{"formula": "NbTiO4", "sg": "I-4m2", "xc": "DFT-PBE", "net spin moment [μB per atom]": 0.11}
{"formula": "VZr4HfN6", "sg": "Pm", "xc": "DFT-PBEsol", "net spin moment [μB per atom]": 0.07}
{"formula": "Na4Fe3O6", "sg": "C2/m", "xc": "DFT-r2SCAN", "net spin moment [μB per atom]": 0.00}
{"formula": "MnCaSSe", "sg": "Cm", "case": "+1.6% [100] uniaxial strain", "xc": "DFT-PBE", "net spin moment [μB per atom]": 0.00}
{"formula": "Zr2MoHfS8", "sg": "C2/m", "xc": "revPBE", "net spin moment [μB per atom]": 0.11}
{"formula": "hexagonal close-packed Ni", "case": "pressure: 4.5 GPa", "xc": "DFT-r2SCAN", "net spin moment [μB per atom]": 0.69, "lab value": "Ni (Fm-3m) at ambient pressure: saturation moment per atom = 0.6 μB (bulk value)"}
{"formula": "V4C3N", "sg": "Pm-3m", "case": "on the lattice of Ti4C3N", "xc": "DFT-PBEsol", "net spin moment [μB per atom]": 0.00}
{"formula": "MnBr2", "case": "ultrathin sheet", "xc": "r2SCAN0", "net spin moment [μB per atom]": 1.67}